Computed values

crystal & system & theory & remark & energy of the transition state measured from the separated neutral dangling bond, H$_2$ gas molecule and hole at the top of the In$_{0.5}$Ga$_{0.5}$As valence band [eV] \\
\hline
As dangling-bond centre with one As, one Ga and one In neighbour near the interface of Al$_2$O$_3$ and As-terminated In$_{0.5}$Ga$_{0.5}$As(001) & 1.4 Å into the In0.5Ga0.5As from interface 2, the lower As-terminated (001) face of In0.5Ga0.5As against Al2O3, total charge +1, reaction: As-H + H in a bond of the channel → bare As + H2 & HSE06 & one path at one site in one model; the bonds that change differ from those named; an end point may not be fully relaxed; more than one step, with one saddle converged; not checked against measurements & 1.24 \\